* HfTiGeSi₃(100) surface (C2), 6.4 Å film: GGA-PBE density of states N(E) averaged over approximately EF ± 0.2 eV 0.564 states/eV per atom
* PdNiGeSi (Pmn2₁): r²SCAN density of states N(E) averaged over approximately EF ± 0.2 eV 0.271 states/eV per atom